| crystal | space group | theory | density of electronic states g(E) within roughly 0.2 eV on either side of the Fermi level [states/eV per atom] | arithmetic mean of the Voigt and Reuss shear moduli [GPa] | isotropic Young's modulus in the Voigt–Reuss–Hill (VRH) scheme [GPa] | Poisson's ratio (Hill) | polycrystalline longitudinal sound velocity [km s⁻¹] | transverse elastic wave velocity in the polycrystal [km s⁻¹] |
|---|---|---|---|---|---|---|---|---|
| Hf4CN | Cmmm | DFT (PBEsol) | 0.484 | 106.9 | 272.3 | 0.274 | 5.090 | 2.841 |